Computed values

formula, symmetry, theory, remark, energy of mixing from TiAg2 and TiAu2 in the P4/nmm structure [meV/atom]
Au5Ag3Ti4, "Imm2, #44", DFT-PBEsol, doubtful: the cell and its end members may not have kept one structure, 1.471